## nitrided SiO2 on the (0001) and (000-1) faces of 4H-SiC, C atom (bonded to 4 Si at 1.85 to 2.00 Å; 2.0 Å from the defect's centre; 1.3 Å into the 4H-SiC from the interface at the Si face (0001) of 4H-SiC) at a Si dangling bond (backed by three C) (charge -1; 0.5 Å into the 4H-SiC from the interface at the Si face (0001) of 4H-SiC) in a stack
DFT-HSE06 results
remark: one small model of the interface
q_C (IAO, ground state): -1.05 e